DFT results

AgLi<sub>2</sub>AsS<sub>4</sub> (I-42m, no. 121) | PET-OMat-S (machine-learned potential) | elastic constant C44: 16.41 GPa | Poisson's ratio (Hill average): 0.321 | longitudinal speed of sound in a polycrystal: 4.203 km/s | transverse speed of sound in a polycrystal: 2.158 km/s | elastic Debye temperature: 259.4 K
Ta2WRu (F-43m) | DFT (PBEsol) | elastic constant C44: 103.7 GPa | Poisson's ratio (Hill average): 0.314 | longitudinal speed of sound in a polycrystal: 4.996 km/s | transverse speed of sound in a polycrystal: 2.600 km/s | elastic Debye temperature: 344.3 K